| crystal | symmetry | system | theory | theoretical energy gap [eV] |
|---|---|---|---|---|
| monoclinic ordered Zr0.5Ti0.5S2 | C2/m | - | TPSS | 0.43 |
| Cu3TaS3Te | R3m | +2% uniaxial strain along [1-100] | B3LYP | 2.90 |
| dolomite-type Mg0.5Cd0.5CO3 | R-3 | - | B3PW91 | 5.90 |
| monoclinic Ru3Pt2Ag | Cm | - | MS0 | 0.00 |
| monoclinic SbSe2 | C2/m | - | HSE06+D3 | 1.25 |
| Pd5NiSi6 | C2/m | - | DFT (r2SCAN) | 0.00 |
| tetragonal ordered Hg0.4Mg0.6S0.8Se0.2 | I-4m2 | - | hybrid DFT (HSE06) | 2.39 |
| Ra2SrAl2As4 | C2/m | - | sX-LDA | 0.45 |